Computed values

crystal	symmetry	system	functional	result	experimental value
(11-20) In6CuRh5 surface	P-3m1	-	r2SCAN	Ead (intact H2, r2SCAN) -0.47 eV	-
V2Ba2O5	P4/mmm	-	r2SCAN	volume per atom 14 Å3/atom	-
Pd8Ti	I4/mmm	-	r2SCAN	modulus of rigidity 60 GPa; Young's modulus (Y) 163 GPa	-
ThSc9N10	Cmmm	-	r2SCAN	specific surface energy of the easiest face in its most favourable termination 0.65 J/m2; electron work function for the energetically most favorable surface orientation and termination 1.94 eV	-
Al3Co4Fe	Im-3m	double counting: fixed, kelvin: 600	r2SCAN+DMFT at 600 K with a fixed double counting, paramagnetic	gap in the paramagnetic DMFT spectral function 0.0 eV; largest persistent on-site moment along one axis in the paramagnetic DMFT solution 2.40 μ_B; largest single-axis instantaneous local moment from dynamical mean-field theory 2.65 μ_B	-
(0 0 1) CuNi2Nb surface	I4/mmm	no spin	r2SCAN	γ_surf 2.6 J/m2	-
(1 1 0) PdCaGe3 surface	Pm-3n	-	r2SCAN	work function φ 3.7 eV	-
Zr11Lu12PO41N	Cm	-	HSEsol	E_form -3.5 eV atom⁻¹	-
Cu22MgCa6	I4mm	-	r2SCAN	volume per atom 16 Å3/atom	-
(0 0 1) W2O7 surface	I-4	-	r2SCAN	γ_surf 0.7 J/m2	-
AlIn19Sb4As16	P1	-	HSE06	density ρ 5.51 g/cc; decomposition energy (negative if stable) 19 meV/atom	-
Ca3LiSbO6	R-3c	-	r2SCAN	compression modulus 99 GPa	-
SbSe2	C2/m	-	r2SCAN+rVV10	density ρ 5.27 g/cc; decomposition energy (negative if stable) 25 meV/atom; E_coh 2.95 eV atom⁻¹	-
ThCe2PbGe4O16	C222	-	r2SCAN	E_form -2.4 eV atom⁻¹	-
SiO2	Ibam	-	r2SCAN	E_form -3.0 eV atom⁻¹	SiO2 (quartz, P3121): formation enthalpy -217.5 kcal/mol, or -3.144 eV/atom (298 K)
IrHf2ScGeAs	Pmmn	-	r2SCAN	volume per atom 19 Å3/atom	-